Computed values

* ordered Hf0.125Ti0.875Si [Cm, #8], [010] axis strained uniaxially by -1.6%: PET-OMat-S (machine-learned potential) mean atomic volume 15.2 A^3/atom
* ordered Cd0.25Hg0.25Zn0.5S [Cm, #8]: PET-MAD-S 1.6 (machine-learned potential) mean atomic volume 22.5 A^3/atom